According to HSE06, monoclinic GeTaF7 in P21/m has a calculated direct band gap of 5.91 eV, a calculated energy gap including spin-orbit interaction of 5.80 eV and a calculated min. direct gap (incl. SOC) of 5.85 eV.
According to HSE06, rhombohedral NiCrF6 in R-3 has a calculated direct band gap of 2.62 eV.
At the HSE06 level, triclinic RbAc(SO4)2 in P-1 shows a calculated direct band gap of 7.79 eV, a calculated energy gap including spin-orbit interaction of 7.77 eV and a calculated min. direct gap (incl. SOC) of 7.79 eV.
At the HSE06 level, Cs2Na2CeS4 in C2/m shows a calculated direct band gap of 2.29 eV, a calculated energy gap including spin-orbit interaction of 1.98 eV and a calculated min. direct gap (incl. SOC) of 2.19 eV.